{"compound": "orthorhombic ordered Sn0.25Si0.75", "space_group": "Pmmn, #59", "method": "CAM-B3LYP", "computed energy band gap [eV]": 3.4}
{"compound": "CaNiGa2", "space_group": "Cmcm", "method": "DFT (r2SCAN)", "near-Fermi-level density of states (DOS, window half-width ≈ 0.2 eV) [states/eV per atom]": 0.427}
{"compound": "monoclinic Al2Cu3AgNi", "space_group": "Cm, #8", "method": "hybrid DFT (HSE06)", "formation enthalpy [eV per atom]": -0.2}
{"compound": "tetragonal V4ZrHf3Ge4", "space_group": "I4mm, #107", "method": "vdW-DF2", "formation enthalpy [eV per atom]": -0.4}
{"compound": "rhombohedral ScKSe2", "space_group": "R-3m, #166", "method": "DFT (r2SCAN)", "crystal density [g/cm^3]": 3.837, "mean NN distance [angstrom]": 2.873, "unit cell dimension a [angstrom]": 4.000, "cell parameter along the c axis [angstrom]": 22.68, "mean distance between the potassium site and the 6 closest atoms [angstrom]": 3.257}
{"compound": "tetragonal HgSrF4", "space_group": "P4/mmm, #123", "system": "SL with (m, n) = (1, 1)", "method": "DFT (PBEsol)", "volume [Å3/atom]": 15}
{"compound": "monoclinic Zn3Sr2BaO6", "space_group": "C2, #5", "system": "1.5 GPa", "method": "PET-OMAD-S (machine-learned potential)", "volume [Å3/atom]": 15}
{"compound": "Cs2SrSe2O8", "space_group": "R-3m", "method": "DFT (PBEsol)", "elastic constant C44 [GPa]": 18.36, "maximum phonon frequency at Γ (simulation cell) [1/cm]": 885.0, "VRH Poisson's ratio": 0.327, "aggregate compressional wave velocity VP [km/s]": 3.266, "transverse acoustic velocity vT in polycrystalline form [km/s]": 1.655, "elastic Debye temperature θD [K]": 212.5}
{"compound": "tetragonal Ba4SbSe2Br", "space_group": "I4/mmm, #139", "method": "optB88-vdW", "elastic constant C33 [GPa]": 71.41, "elastic constant C44 [GPa]": 12.68, "VRH Poisson's ratio": 0.244, "aggregate compressional wave velocity VP [km/s]": 3.470, "transverse acoustic velocity vT in polycrystalline form [km/s]": 2.020, "elastic Debye temperature θD [K]": 195.3}
{"compound": "Ir2CuGa", "space_group": "Fm-3m", "method": "PET-OMat-S (machine-learned potential)", "remark": "without LO-TO splitting", "highest-frequency Γ mode without LO–TO splitting [1/cm]": 220}
{"compound": "trigonal Te4AsP3Cl4", "space_group": "P3m1, #156", "method": "rVV10", "remark": "doubtful: it relaxed to a cell whose proportions differ from the given one's by over 8%", "K0 [GPa]": 36}
{"compound": "tetragonal GaHg2CuSe4", "space_group": "I-42m, #121", "method": "PET-OMat-S (machine-learned potential)", "Hill-averaged shear modulus GH [GPa]": 19.67, "VRH-averaged elastic modulus E [GPa]": 52.16, "elastic constant C11 [GPa]": 64.30, "elastic constant C12 [GPa]": 40.89, "elastic constant C13 [GPa]": 42.80, "elastic constant C33 [GPa]": 68.61}